Computed values

Crystal  Symmetry  Theory  Remark  Electron effective mass [m_e]
ordered Na0.5Li1.5SrTe2  Cm, No. 8  r²SCAN  doubtful  0.58
KLaIn2I6  R3  PBEsol  doubtful  7.97
Sc4S2TeSeH4  C2/m, No. 12  PBEsol  -  0.25
Ba3SnS4  Pmm2, No. 25  r2SCAN+SOC  -  0.40
In2Ga4AlN7  Imm2, No. 44  BEEF-vdW  -  0.14
In3Ga2Sb5  Cm  HSE06  -  0.02
ordered Rb0.5Cs0.5CdAs  P-3m1, No. 164  TASK  -  0.06
ordered PbS0.25Se0.5Te0.25  Cmmm, No. 65  MS1  doubtful  0.14
Sn3Pb2SeTe4  C2/m, No. 12  optB88-vdW  doubtful: the gap is so narrow that the bands may be inverted  0.11
PbCd2Se2S  Cm  PBEsol  doubtful  0.41
Cu2HgSiSe2S2  Fmm2, No. 42  PBEsol  -  0.10
Sr2HfS4  Pbam  MGGAC  -  0.65
ZrPbO4  I4_1/a, No. 88  PBEsol  -  0.36
Ba2AuAs  R-3m, No. 166  PBEsol  -  0.23
B3GaN4  P3m1  LDA  -  0.58
LiInTe2 (lithium indium telluride)  P-3m1, No. 164  HSE06  -  0.24